Calculated properties

With r2SCAN+SOC, we obtain for In at the Ag position in PtAg3 in Pm-3m (sublattice concentration 1/24) an electronic DOS in a window of about ±0.4 eV centered on the Fermi energy of 0.257 states/eV per atom.
Calculations on FeSi-type PtAl with rev-vdW-DF2 yield an electronic DOS in a window of about ±0.4 eV centered on the Fermi energy of 0.240 states/eV per atom.
Calculations on Pd2Au16In9 in Cm (far pair) with r2SCAN+SOC yield an electronic DOS in a window of about ±0.4 eV centered on the Fermi energy of 0.315 states/eV per atom.
With AM05, we obtain for C15 RbBi2 (remark: doubtful: the k-mesh, or the interpolation on it, may be too coarse) an electronic DOS in a window of about ±0.4 eV centered on the Fermi energy of 0.354 states/eV per atom.
With HSE06 hybrid DFT, we obtain for La at the Ba position (site 2 of 3) in Ba5Ga in P4/mmm (sublattice concentration 1/20) an electronic DOS in a window of about ±0.4 eV centered on the Fermi energy of 1.159 states/eV per atom.
Calculations on Ba2AgAuAs2 in P-6m2 with r2SCAN meta-GGA yield an electronic DOS in a window of about ±0.4 eV centered on the Fermi energy of 0.054 states/eV per atom.
Calculations on TiNi4P2 in P42/mnm with HSE12s yield an electronic DOS in a window of about ±0.4 eV centered on the Fermi energy of 0.525 states/eV per atom.
With DFT-LDA, we obtain for Cu at the Mn position in TiMoMn4 in F-43m (sublattice concentration 1/16) an electronic DOS in a window of about ±0.4 eV centered on the Fermi energy of 1.341 states/eV per atom.